formula; space group; case; functional; remark; result
Cr6SnSi; #147; -; TPSS; -; density of states within about 0.4 eV of the Fermi level 0.832 states/eV per atom
Y3Pd2Al7; #166; +2% uniaxial strain along [0001], other dimensions held; DFT (r2SCAN); -; "density of states within about 0.4 eV of the Fermi level 0.442 states/eV per atom; energy relative to the unstrained cell 4.515 meV/atom; uniaxial stress, positive in tension 3.838 GPa"
NiTi; #147; +2% biaxial strain in the (0001) plane; DFT (r2SCAN); -; "density of states within about 0.4 eV of the Fermi level 1.134 states/eV per atom; energy relative to the unstrained cell 5.421 meV/atom; mean in-plane stress, positive in tension 3.064 GPa"
Pd3Au2Al; #65; -3% biaxial strain in the (001) plane, other dimensions held; DFT (r2SCAN); -; "density of states within about 0.4 eV of the Fermi level 0.272 states/eV per atom; energy relative to the unstrained cell 33.56 meV/atom; mean in-plane stress, positive in tension -12.46 GPa"
Pd9AlSn2; #123; -; DFT-PBEsol; -; density of states within about 0.4 eV of the Fermi level 0.590 states/eV per atom
MoMnAs; #215; -0.75% uniaxial strain along [110]; DFT (r2SCAN); -; "density of states within about 0.4 eV of the Fermi level 0.396 states/eV per atom; energy relative to the unstrained cell 0.525 meV/atom; uniaxial stress, positive in tension -1.477 GPa"
TaNbAl6; #38; -; DFT-PBEsol; -; "density of states within about 0.4 eV of the Fermi level 0.172 states/eV per atom; energy relative to the P4/mmm order -0.151 meV/atom"
La6Bi3PSe2; #12; -; DFT (LDA); -; density of states within about 0.4 eV of the Fermi level 0.354 states/eV per atom
Ni5In; #65; spins ferromagnetic; DFT-PBEsol; -; "density of states within about 0.4 eV of the Fermi level 1.414 states/eV per atom; spin polarisation near the Fermi level -27.57 %; largest spin moment on one atom 0.298 μB"
HfMo2Si3C6; #156; -; DFT (r2SCAN); doubtful: the average over energy may be far from the value at the Fermi level itself, and can even change the other way; density of states within about 0.4 eV of the Fermi level 0.380 states/eV per atom
triclinic CuWO4; -; at 1.5 GPa; DFT-PBEsol; -; density of states within about 0.4 eV of the Fermi level 0.436 states/eV per atom
HfTi3Pb2; #164; on the lattice of HfTi3Sn2; MS-B86bl; doubtful: the average over energy may be far from the value at the Fermi level itself, and can even change the other way; density of states within about 0.4 eV of the Fermi level 0.870 states/eV per atom